Simulation summary

PBE run on MgMn5S3Se3 (space group P3m1) finished: unit cell dimension a = 4.112 Å, c-axis lattice parameter = 19.93 Å, mass density = 3.595 g/cm³, ⟨dNN⟩ = 2.481 Å, minimum first-shell coordination distance d_min of Mn = 2.411 Å, longest Mn–X distance (X = first-shell neighbor) = 2.582 Å
PBEsol run on InGaAsSb (space group Pmm2), uniaxial strain ε = -0.75% along [010] finished: unit cell dimension a = 4.287 Å, unit-cell edge length b = 4.298 Å, c-axis lattice parameter = 6.143 Å, mass density = 5.593 g/cm³, ⟨dNN⟩ = 2.579 Å, minimum first-shell coordination distance d_min of In = 2.641 Å
PBE run on BaSrBi (space group Imm2), -1.2% isotropic strain within the (100) plane finished: unit cell dimension a = 5.292 Å, unit-cell edge length b = 5.228 Å, c-axis lattice parameter = 18.47 Å, mass density = 5.642 g/cm³, ⟨dNN⟩ = 3.501 Å, minimum first-shell coordination distance d_min of Bi = 3.455 Å
PBE run on EuGa2S2Se2 (space group Pm) finished: unit cell dimension a = 6.117 Å, unit-cell edge length b = 10.70 Å, c-axis lattice parameter = 6.207 Å, mass density = 4.819 g/cm³, ⟨dNN⟩ = 2.466 Å, conventional-cell β = 119.4 degrees